Calculated properties

bare W(110), dichlorobis(cyclopentadienyl)hafnium adsorbed, 1.13 nm² cell
functional: transition-state theory on r²SCAN+rVV10
remark: the adsorbed molecule has a nearly broken bond
Arrhenius activation energy of molecular desorption (250 °C): 2.49 eV
log10 of the prefactor of molecular desorption in s⁻¹ (250 °C): 18.8
log10 of the rate constant of molecular desorption in s⁻¹ (150 °C): -10.9
log10 of the rate constant of molecular desorption in s⁻¹ (250 °C): -5.2
log10 of the rate constant of molecular desorption in s⁻¹ (350 °C): -1.4
log10 of the rate constant of molecular desorption in s⁻¹ (450 °C): 1.4

amorphous Si3N4 with 4.3 NH2 and 4.3 NH per nm², (cyclopentadienyl)tris(dimethylamido)hafnium adsorbed on a full inhibitor layer of butylamine (bound by BuNH2 → C4H11N*; 1.7 per nm²), less one molecule per cell,, 1.16 nm² cell
functional: transition-state theory on rev-vdW-DF2//r²SCAN+rVV10
remark: not checked against measurements; one patch of a glass that a learned potential made; the slab has a lower form; with estimated vibrations
Arrhenius activation energy of molecular desorption (250 °C): 0.94 eV
log10 of the rate constant of molecular desorption in s⁻¹ (150 °C): 7.8
log10 of the rate constant of molecular desorption in s⁻¹ (250 °C): 10.0
log10 of the rate constant of molecular desorption in s⁻¹ (350 °C): 11.5

OH-terminated amorphous SiO2 (4.1 OH nm⁻²), MoO2Cl2 adsorbed on a full inhibitor layer of butanoic acid (bound by nPrCOOH + OH* → C4H7O2* + H2O; 3.4 per nm²), in-plane cell area 1.45 nm²
functional: transition-state theory on HSE06-D3(BJ)//r²SCAN+rVV10
remark: not checked against measurements; one patch of a glass that a learned potential made; the slab has a lower form; with estimated vibrations
Arrhenius activation energy of molecular desorption (400 °C): 0.84 eV
log10 of the rate constant of molecular desorption in s⁻¹ (250 °C): 9.8
log10 of the rate constant of molecular desorption in s⁻¹ (400 °C): 11.7
log10 of the rate constant of molecular desorption in s⁻¹ (550 °C): 12.8

clean ruthenium (0001) surface, HfCl4 adsorbed on a full inhibitor layer of benzenethiol (bound by PhSH → C6H5* + S* + ½ H2; 1.9 per nm²), less one molecule per cell,, in-plane cell area 1.57 nm²
functional: transition-state theory on r²SCAN+rVV10
remark: not checked against measurements; with estimated vibrations
Arrhenius activation energy of molecular desorption (250 °C): 2.77 eV
log10 of the prefactor of molecular desorption in s⁻¹ (250 °C): 17.6
log10 of the rate constant of molecular desorption in s⁻¹ (150 °C): -15.4
log10 of the rate constant of molecular desorption in s⁻¹ (250 °C): -9.1
log10 of the rate constant of molecular desorption in s⁻¹ (350 °C): -4.8

amorphous Al2O3 with 7.2 OH per nm², tetraisopropoxohafnium adsorbed, 2.22 nm² cell
functional: transition-state theory on optB88-vdW//r²SCAN+rVV10
remark: not checked against measurements; includes a surface proton's move; one patch of a glass that a learned potential made; the slab has a lower form
Arrhenius activation energy of molecular desorption (250 °C): 2.70 eV
log10 of the rate constant of molecular desorption in s⁻¹ (150 °C): -9.4
log10 of the rate constant of molecular desorption in s⁻¹ (250 °C): -3.2
log10 of the rate constant of molecular desorption in s⁻¹ (350 °C): 0.9
log10 of the rate constant of molecular desorption in s⁻¹ (450 °C): 3.9